First-principles data

compound, case, functional, remark, log10 of the zero-point-corrected reverse rate per second (at 125 °C), log10 of the zero-point-corrected reverse rate per second (at 400 °C)
gallium dangling bond back-bonded to three arsenic atoms near the interface of Al2O3 with the (110) surface of In0.5Ga0.5As, "1.2 Å into the In0.5Ga0.5As from interface 1, the upper (110) face of In0.5Ga0.5As against Al2O3, total charge +1, reaction: Ga-H + H in a bond of the channel → bare Ga + H2", HISS + transition-state theory with a kT/h prefactor, one path at one site in one model; the bonds that change differ from those named; not checked against measurements, -3.4, 3.5